Q: What does r2SCAN give for an In atom (neighbours O at 2.12, 2.15, 2.17, 2.25 and 2.43 Å; H at 1.91 Å; nearest metal Zn at 3.01 Å; 1.91 Å from the defect) at an O vacancy holding two H (charge 0; as two H on metals; the missing O was bonded to 2 In and 1 Ga; nearest metals Ga at 1.7 Å, In at 2.0 Å, In at 2.4 Å, Ga at 3.3 Å and Zn at 3.8 Å) in low-density non-crystalline InGaZnO<sub>4</sub> (mass density 4.75 g/cm³) (remark: not checked against measurements; a learned potential made the glass; with the core hole its sign may differ)?
A: The initial-state contribution to the In 1s binding energy shift from the average over In atoms in the defect-free film is 0.05 eV and the initial-state In 1s core-level binding energy shift relative to the same atom in the defect-free structure is -0.17 eV.

Q: What does transition-state theory on r2SCAN+rVV10 give for the reaction O-[C5H13O2Si]* + HfCp(NMe2)3 → O-Hf(C5H5)(NMe2)2* + [C5H13O2Si]NMe2* (HfCp(NMe2)3 = (cyclopentadienyl)tris(dimethylamido)hafnium) at a full inhibitor layer of trimethoxy(propyl)silane (bound by Si(nPr)(OMe)3 + H* → SiC5H13O2* + CH4O; 2.5 per nm²), less one molecule per cell, on amorphous HfO<sub>2</sub> surface with an OH density of 6.7 nm⁻² (surface cell area 1.19 nm², p = 10 Pa) (remark: not checked against measurements; a higher saddle may lie on the way; an unconfirmed saddle; one patch of a glass that a learned potential made; with estimated vibrations)?
A: The log10 of the first-order pre-exponential factor for reaction of the adsorbed species in s⁻¹ at 250 °C is 10.0 and the log10 of the first-order rate constant for reaction of the adsorbed species, in s⁻¹, at 250 °C is -9.9.

Task: estimate the r2SCAN result for a Zn atom (bonded to 4 O; 2.48 Å from the defect) at an O vacancy (charge 0; the missing O was bonded to 1 In, 1 Ga and 1 Zn; nearest metals Ga at 1.4 Å, In at 1.8 Å, Zn at 2.5 Å, In at 3.5 Å and In at 3.5 Å) in amorphous 1:1:4 indium-gallium-zinc oxide (remark: such values missed their lab check; a learned potential made the glass).
Answer: ⁶⁷Zn NMR quadrupolar coupling parameter C_Q 19.6 MHz and electric-field-gradient (EFG) asymmetry η 0.74

Task: estimate the HSE06 result for a Sb<sub>Si</sub> center in alpha-quartz silica (P3<sub>2</sub>21) (charge 0, spin 1/2, about C1 symmetry, nucleus: O with 1 Si at 1.63 Å and 1 Sb at 1.99 Å, 1.99 Å from the atom with the most spin).
Answer: ¹⁷O isotropic hyperfine coupling constant -91.6 MHz, A<sub>dip</sub>(¹⁷O) (A∥ = A<sub>iso</sub> + 2A_dip) -43.1 MHz, net spin within the atom's Voronoi cell 0.244 electrons, atomic s spin population ρ<sub>s</sub> (PAW sphere) 0.012 electrons and N<sub>p</sub>↑ − N<sub>p</sub>↓ in the atom's PAW sphere 0.211 electrons

Q: What does HSE06 on r2SCAN+rVV10 geometries give for zinc blende Al0.75Sc0.25N with Zr on 6.25% of the cation sites and compensating vacancies on 2.08% of the cation sites (stress-free, one quasi-random Al32Sc12Zr3N48 cell) (remark: not checked against measurements)?
A: The valence-band maximum relative to that of the wurtzite phase, aligned at the anions is 0.25 eV and the lowest unoccupied level relative to that of the wurtzite phase, aligned at the anions is -0.61 eV.

Task: estimate the transition-state theory with Eckart tunneling on PBE0-D3(BJ)//ωB97X-D3(BJ) result for the Ni(dmap)2 + H → Ni(CH<sub>3</sub>N(CH<sub>3</sub>)CH<sub>2</sub>C(CH<sub>3</sub>)O)(dmap) + H<sub>2</sub> abstraction channel in the gas phase (dmap: 1-dimethylamino-2-propoxide) (remark: not checked against measurements).
Answer: log10 rate constant (cm3 molecule-1 s-1, 100 °C, high-P limit) -9.6, log10 rate constant (cm3 molecule-1 s-1, 200 °C, high-P limit) -9.7, log10 rate constant (cm3 molecule-1 s-1, 300 °C, high-P limit) -9.7 and log10 rate constant (cm3 molecule-1 s-1, 400 °C, high-P limit) -9.7

Q: What does ωB97M-V/SMD//B3LYP-D4 give for the third transition state in the aqueous cleavage of the Ge-H bond of Ge(GeH3)F2-H (a cluster model of germanium) by F⁻ (3 further explicit waters, etchant at 1 mol/L, associative path; at this point: Ge-H breaks and 3 H transfers)?
A: The Wiberg bond order (WBO) of the germanium–hydrogen bond to the leaving group is 0.42, the net atomic charge of the germanium centre from intrinsic atomic orbitals is 1.35 e and the charge of the departing H atom in the intrinsic atomic orbital basis is -0.24 e.

Q: What does transition-state theory with Eckart tunneling on PBE0-D3(BJ)//ωB97X-D3(BJ) give for the gas-phase ligand-exchange reaction SiH<sub>2</sub>Cl<sub>2</sub> + Zn(C<sub>2</sub>H<sub>5</sub>)<sub>2</sub> → SiHCl<sub>2</sub>CH<sub>2</sub>CH<sub>3</sub> + ZnH(C<sub>2</sub>H<sub>5</sub>) (remark: not checked against measurements)?
A: The log10 rate constant (cm3 molecule-1 s-1, 100 °C, high-P limit) is -28.3, the log10 rate constant (cm3 molecule-1 s-1, 200 °C, high-P limit) is -25.6, the log10 rate constant (cm3 molecule-1 s-1, 300 °C, high-P limit) is -23.8 and the log10 rate constant (cm3 molecule-1 s-1, 400 °C, high-P limit) is -22.5.